We ran DFT-r2SCAN on an O atom (bonded to 3 In and 1 Ga; 3.53 Å from the defect) at interstitial H (charge +1; as a hydroxyl; nearest metals Ga at 2.6 Å, Zn at 2.7 Å, In at 2.7 Å, In at 3.0 Å and In at 3.0 Å) in non-crystalline InGaZnO4 formed by cooling at 270 kelvin per picosecond (remark: not checked against measurements; a learned potential made the glass; includes a lasting rearrangement of the glass; without the cell's charged background, about 0.2 eV higher per unit of positive charge; with the core hole its sign may differ) and found that its initial-state O 1s binding-energy shift (relative to its element's mean in the defect-free film) is 0.01 eV and its initial-state O 1s binding-energy shift (relative to the same atom without the defect) is -0.06 eV.
When oxygen vacancy (V_O) in the vicinity of the Si4O5N2/Si(001) interface (0.4 Å from interface 2 in a-Si4O5N2, coordinated by 2 Si) is calculated with DFT-HSE06 (remark: one site in one model), the net spin moment (charge state 0) is 0.00 μB and the shortest distance across the vacancy, Si-Si (charge state 0) is 2.56 Å.
We ran harmonic transition-state theory on optB88-vdW//rev-vdW-DF2 on dissociation of adsorbed SiBrI3 into SiBrI2* and I* on Si-terminated Mo3Si(110) (remark: the same calculation in rev-vdW-DF2 missed its lab check on barriers; the barrier may be too low, as DFT didn't follow the whole path; it probably has a faster way to split) and found that its log10 of the forward rate constant in s⁻¹ (200 °C) is 10.9, its log10 of the forward rate constant in s⁻¹ (300 °C) is 11.2, its log10 of the forward rate constant in s⁻¹ (400 °C) is 11.4, its log10 of the backward rate constant in s⁻¹ (300 °C, per site at unit coverages) is 5.9 and its log10 of the reaction probability per collision from the gas (300 °C) is 0.0.
When the reaction Ir(CH2CHCHCH2)Cp(g) + 47/2 O3(g) → Ir(s) + 9 CO2(g) + 47/2 O2(g) + 11/2 H2O(g) is calculated with rev-vdW-DF2 (remark: this method missed its lab check, putting depositions too far uphill), the electronic reaction energy is -81.39 eV, the reaction free energy with each gas at 1 bar (200 °C) is -90.25 eV, the reaction free energy with each gas at 1 bar (300 °C) is -92.19 eV and the reaction free energy with each gas at 1 bar (400 °C) is -94.09 eV.
We ran r2SCAN+rVV10 on single Li atom on S-deficient freestanding monolayer 1H-WS2, one S atom removed from the top surface (at the highest point of the minimum-energy path through the sheet) (remark: the path crosses beside the opening) and found that its height above the sheet's mid-plane is -0.12 Å, its Bader charge of Li is 0.79 e, its Hirshfeld moment of Li is 0.03 μB, its net spin moment is 1 μB, its shortest Li-W distance is 2.17 Å and its shortest Li-S distance is 2.28 Å.
We ran rev-vdW-DF2//r2SCAN+rVV10 on the reaction SiH4(g) + Cl* → SiH3* + HCl(g) (exchange with a surface group; the two bonds swap partners) at a surface Ge atom on Cl-passivated Ge(001)-(2×1) (2.56 nm² surface cell) (remark: not checked against measurements) and found that its activation barrier (from the adsorbed state) is 1.36 eV, its transition-state energy (relative to the separated reactants) is 1.26 eV, its reverse barrier (from the adsorbed products) is 1.19 eV and its overall barrier (largest rise from any state to a later one, desorption included) is 1.36 eV.
When the reaction N-H* + Mo(MeCp)(CO)2(NO) → N-Mo(CO)2(NO)* + MeCpH (Mo(MeCp)(CO)2(NO) = dicarbonyl(methylcyclopentadienyl)(nitrosyl)molybdenum) at a full inhibitor layer of acetylacetone (enol) (bound by Hacac + NH2* → C5H7O2* + NH3; 3.4 per nm²), less one molecule per cell, on a-Si3N4 with an areal density of 4.3 per nm² for NH2 and 4.3 per nm² for NH (1.16 nm² supercell) is calculated with ωB97M-V//r2SCAN+rVV10 (remark: not checked against measurements; its edge-sharing tetrahedra may be unusually reactive; one patch of a glass that a learned potential made; the slab has a lower form), the reaction energy (from the separated reactants to the adsorbed products) is 1.15 eV.
When the (Al_{Si}–Al_{Si}) defect complex in c-elemental silicon (charge-state-specific ground-state geometry) is calculated with DD-r2SCAN, the relaxation volume (charge -1, Fermi level at the valence band top) is 11.2 Å³, the relaxation volume (charge -1, Fermi level at the conduction band bottom) is 13.9 Å³, the slope of the formation energy with tensile biaxial strain in the (001) plane (charge -1, Fermi level at the valence band top) is -87 meV/%, the slope of the formation energy with tensile strain under uniaxial stress along [110] (charge -1, Fermi level at the valence band top, minimum over orientations) is -67 meV/% and the slope of the formation energy with tensile strain under uniaxial stress along [110] (charge -1, Fermi level at the valence band top, maximum over orientations) is -15 meV/%.
When gas-phase ligand exchange between WOCl4 and BH3 to form WH(O)Cl3 and BH2Cl is calculated with r2SCAN-D4//ωB97X-D3(BJ) (remark: not checked against measurements), the reaction enthalpy at 298 K is -15.9 kJ/mol.
When trimethoxy(phenyl)silane adsorbed on bare (110) face of molybdenum (1.12 nm² supercell) is calculated with optB88-vdW//r2SCAN+rVV10 (remark: not checked against measurements; crowded by its periodic images), the molecular adsorption energy (negative if bound) is -3.80 eV.
When calcium- and silicon-codoped wurtzite AlN, with 8.33% and 8.33% of cation sites occupied, respectively (zero stress, single Al40Ca4Si4N48 SQS, monodomain state) is calculated with DFT-r2SCAN (remark: the same calculation in r2SCAN+rVV10 missed its lab check), the piezoelectric constant d33 is 6.0 pm/V, the piezoelectric constant d31 is -2.4 pm/V, the piezoelectric constant d15 is -3.4 pm/V and the piezoelectric constant d33,f of a clamped film (along c) is 4.40 pm/V.
We ran optB88-vdW//rev-vdW-DF2 on NH_ads → H_ads + N_ads on the (0001) surface of ruthenium (remark: the same calculation in rev-vdW-DF2 missed its lab check) and found that its activation barrier from the adsorbed reactant is 1.12 eV.
We ran RPBE on the •Ga≡N3 defect near the interface of Si3N4 on polar-face GaN (0.6 Å into the GaN from interface 1, the Ga face, (0001), of GaN against Si3N4, total charge 0, reaction: Ga-H + H′2 → Ga-H′ + HH′) (remark: one path at one site in one model; not checked against measurements) and found that its forward barrier is 1.16 eV, its reverse barrier is 1.16 eV and its reaction energy (final less initial state) is 0.00 eV.
When the fifth intermediate in the aqueous cleavage of the Si-O bond of Si(OSiH3)F2-OSiH3 (a cluster model of SiO2) by acid hydrolysis with H3O⁺ (3 further explicit waters, etchant at 1 mol/L, associative path; at this point: adduct) is calculated with B3LYP-D4/C-PCM, the Si-O distance (bond to the leaving group) is 1.887 Å.
We ran HISS on O_i in a-In-Ga-Zn-O (In:Ga:Zn = 1:3:2) (at a site where it rests at charge 0 as a peroxide ion, with O bonded to Zn at 2.06 Å, In at 2.16 Å, Zn at 2.17 Å, and O bonded to Zn at 1.94 Å, Zn at 1.99 Å) (remark: a learned potential made the glass; not checked against measurements, and a related check on crystals missed; a single hole may be bound too weakly; one site in one model) and found that its transition level below conduction band (0/-1) is 1.49 eV, its transition level below conduction band (-1/-2) is 1.89 eV, its transition level above valence band (0/-1) is 2.20 eV and its transition level above valence band (-1/-2) is 1.79 eV.
We ran LAK on r2SCAN geometries on an O atom (bonded to 1 In and 3 Zn; 3.81 Å from the defect) at interstitial H (charge -1; as a hydroxyl; nearest metals Zn at 2.3 Å, Zn at 2.3 Å, Zn at 2.5 Å, In at 2.6 Å and Ga at 2.7 Å) in In-Ga-Zn oxide (amorphous, 5:1:6 metal atomic ratio) (remark: such values missed their lab check; a learned potential made the glass; it may ionize in a larger cell; metals trap two of the electrons, and in HSE06 such forms are almost never as stable as charge +1; includes a lasting rearrangement of the glass) and found that its quadrupole coupling C_Q of ¹⁷O is 1.40 MHz.